Computed values

With LAK on r²SCAN geometries, we obtain for an H atom (neighbours In at 1.75 Å (which has 4 O), In at 1.92 Å (5 O); nearest O at 2.40 and 2.50 Å) at interstitial H (charge -1; as H on metal; nearest metals In at 1.8 Å, In at 1.9 Å, Zn at 2.9 Å, In at 3.0 Å and Zn at 3.4 Å) in a-InZnO (In:Zn = 2:1) (remark: such values missed their lab check, which had only other elements; a learned potential made the glass; usually not the lowest form at this charge) a quadrupole coupling C_Q of ²H of 0.087 MHz and a field-gradient asymmetry η of 0.11.